Simulation summary

crystal  space group  theory  remark  bulk modulus K [GPa]  lab value
RuAl₂  P4/mmm, No. 123  MACE-MPA-0 (machine-learned potential)  -  127  -
1T-PtSe2  P-3m1  optB88-vdW  doubtful: it relaxed to a cell whose proportions differ from the given one's by over 8%  45  -
Nb  Im-3m  DFT (PBE)  -  168  bulk modulus = 171.8 GPa (single crystal, from measured elastic constants)
GeSi₅  P3m1, No. 156  PET-OMAD-S (machine-learned potential)  -  84  -
Li₂BiCl₅  I4/m, No. 87  SevenNet-l3i5+D3(BJ) (machine-learned potential)  -  22  -
Si (silicon)  Ia3̄, No. 206  PET-MAD-S 1.6 (machine-learned potential)  -  86  bulk modulus = 117 GPa (Si-III (bc8), pressure derivative fixed at 5, compression)
Fe₂CoNi  P3m1, No. 156  MACE-MPA-0 (machine-learned potential)  -  160  -
RuSi₂  Fm3̄m, No. 225  PET-OMat-S (machine-learned potential)  doubtful: the cell is unstable against strain in DFT  168  -
Y6ScAlN8  C2/m  PET-OMat-S (machine-learned potential)  -  162  -
Ti₂NbCN₂  Amm2, No. 38  PET-OMAD-S (machine-learned potential)  -  256  -
Li2CS3  P63/mcm  MACE-MPA-0 (machine-learned potential)  -  40  -
HfTa3C2N2  P3m1  SevenNet-l3i5 (machine-learned potential)  -  270  -